| formula | space group | functional | remark | formation energy from the elements [eV/atom] |
|---|---|---|---|---|
| YNbO4 | P2/c | MACE-MPA-0+D3(BJ) (machine-learned potential) | - | -3.31 |
| tetragonal CoNbGe | No. 129 | r²SCAN+rVV10 | - | -0.42 |
| tetragonal RhIr3Cr4 | No. 139 | RPA@r²SCAN | - | -0.21 |
| NbPdGa | I4mm | AM05 | - | -0.50 |
| orthorhombic Bi3Al5Se3 | No. 25 | PET-MAD-S 1.6 (machine-learned potential) | - | -0.39 |
| rhombohedral Al5N2As3 | No. 160 | LAK | doubtful: it includes the strain energy of another functional's geometry | -0.49 |
| RbNaTeI6 | P312 | DFT-HSE06 | doubtful: it includes the strain energy of another functional's geometry | -0.81 |
| Y3AsS2 | P-3m1 | DFT (LDA) | - | -2.07 |
| cubic SnCuMg | No. 216 | DFT-PBEsol | - | -0.20 |
| cubic ordered Mg1.25Cd0.75C | No. 215 | MACE-MPA-0 (machine-learned potential) | - | 0.56 |
| SnMo3S5Te3 | P3m1 | r²SCAN+D3(BJ) | - | -0.55 |
| rhombohedral Pd3SeS5 | No. 146 | DFT (LDA) | doubtful: it includes the strain energy of another functional's geometry | -0.38 |
| hexagonal NiCo3Mo2 | No. 187 | DFT-PBEsol | doubtful | 0.19 |
| Ga7As6P | I-4m2 | DFT (LDA) | doubtful: it includes the strain energy of another functional's geometry | -0.34 |
| Cs2TiIBr4Cl | I4mm | DFT-PBEsol | - | -1.67 |
| Ti3GaN | P4/mbm | DFT (LDA) | doubtful: it includes the strain energy of another functional's geometry | -1.22 |